A neutral Al vacancy (next to 11 Al, 2 Cu, 1 Pt and 1 Ru) in RuPtCu2Al8 [C222] (36-atom cell, from the pure elements) was studied in DFT-PBE (remark: doubtful: it includes the strain energy of another functional's geometry), where its E_form equals 1.52 eV.